Simulation summary

r2SCAN predicts that ordered In<sub>0.75</sub>Ga<sub>0.25</sub>P in Cm, monoclinic (+1% [001] uniaxial strain, lateral dimensions fixed) has a mean distance to the nearest neighbour of 2.470 Å, a shortest distance from In to its first shell of neighbours of 2.521 Å and a longest distance from In to its first shell of neighbours of 2.593 Å.

PBEsol predicts that a sheet of WMo3SeTe7 (+0.5% biaxial strain in its plane) has a mean distance to the nearest neighbour of 2.694 Å, a height between the outermost atoms of 10.65 Å, a shortest distance from Mo to its first shell of neighbours of 2.599 Å and a longest distance from Mo to its first shell of neighbours of 2.926 Å.

PBEsol gives CuAlCl4 in P-42c (+3% shear strain between [001] and [110]) a mean distance to the nearest neighbour of 2.180 Å, a shortest distance from Cl to its first shell of neighbours of 2.156 Å and a longest distance from Cl to its first shell of neighbours of 2.298 Å.

PBE predicts that L12 ScAl3 in Pm-3m (+1.5% biaxial strain in the (001) plane, other dimensions held) has a mean distance to the nearest neighbour of 2.925 Å, a shortest distance from Sc to its first shell of neighbours of 2.925 Å and a longest distance from Sc to its first shell of neighbours of 2.947 Å.

PBEsol predicts that ordered Ga<sub>0.75</sub>In<sub>0.125</sub>Al<sub>0.125</sub>N in P-42m, tetragonal (using the Sc<sub>6</sub>InAlN<sub>8</sub> cell parameters) has a mean distance to the nearest neighbour of 2.056 Å and a mean distance from the Ga site to its 4 nearest neighbours of 2.072 Å.

PBEsol gives bromellite (BeO) ((10-10)-plane biaxial strain: +2.4%, cell clamped out of plane) a mean distance to the nearest neighbour of 1.660 Å, a shortest distance from Be to its first shell of neighbours of 1.660 Å and a longest distance from Be to its first shell of neighbours of 1.690 Å.

PBEsol predicts that In<sub>2</sub>AlSb<sub>3</sub> in Imm2, orthorhombic (using the Ga<sub>2</sub>AlSb<sub>3</sub> cell parameters) has a mean distance to the nearest neighbour of 2.608 Å and a mean distance from the In site to its 4 nearest neighbours of 2.703 Å.

r2SCAN predicts that ordered Hf<sub>0.25</sub>Zr<sub>0.25</sub>Ti<sub>0.5</sub>O<sub>2</sub> in Cm, monoclinic (under +3.38% shear between [010] and [100]) has a mean distance to the nearest neighbour of 1.910 Å, a shortest distance from Hf to its first shell of neighbours of 1.939 Å and a longest distance from Hf to its first shell of neighbours of 2.242 Å.

r2SCAN+D3(BJ) predicts that Rb<sub>2</sub>CdF<sub>2</sub>Cl<sub>2</sub> in P4/mmm, tetragonal (using the K<sub>2</sub>CdF<sub>2</sub>Cl<sub>2</sub> cell parameters) has a mean distance to the nearest neighbour of 2.552 Å and a mean distance from the Rb site to its 8 nearest neighbours of 3.100 Å.

PBEsol predicts that a two-dimensional (2D) nanosheet of ordered Zr<sub>0.5</sub>Ti<sub>0.5</sub>Se<sub>2</sub> (under an in-plane biaxial strain of -1%) has a mean distance to the nearest neighbour of 2.569 Å, a height between the outermost atoms of 3.215 Å, a shortest distance from Ti to its first shell of neighbours of 2.553 Å and a longest distance from Ti to its first shell of neighbours of 2.554 Å.

PBEsol gives ordered CdSn<sub>0.5</sub>Ge<sub>0.5</sub>O<sub>3</sub> in R3, rhombohedral (using the Zn<sub>2</sub>SnGeO<sub>6</sub> cell parameters) a mean distance to the nearest neighbour of 1.921 Å and a mean distance from the Cd site to its 3 nearest neighbours of 2.114 Å.

PBEsol predicts that HfZrTiN<sub>3</sub> in Imm2, orthorhombic ((001)-plane biaxial strain: +1.5%, cell clamped out of plane) has a mean distance to the nearest neighbour of 2.208 Å, a shortest distance from Zr to its first shell of neighbours of 2.250 Å and a longest distance from Zr to its first shell of neighbours of 2.292 Å.